[r2SCAN+U] TiMnO3 (R3c): mean Mn spin magnetic moment including the spin polarization it induces = 5 Bohr magnetons